## hydroxylated anatase TiO₂(001) slab with 4.7 terminally bound OH per nm² of surface, Ti atom (in C4H11O3Ti; bonded to 3 O, and to 2 O of the surface) of the adsorbed product of the step O-Ti(OEt)3* + H2O → O-Ti(OH)(OEt)2* + EtOH (earlier: Ti(OEt)4 monomer binds at O-H and loses OEt as EtOH), adsorbate coverage of 0.78 per nm²
PBEsol ΔSCF on r2SCAN+rVV10 geometries results
remark: not checked against measurements; the real surface's full reconstruction is left out; the product may have lower forms; less sure for a transition metal in a compound
core-level Ti 2p3/2 binding-energy shift (relative to Ti bonded to 4 O in gaseous Ti(OEt)4): 0.32 eV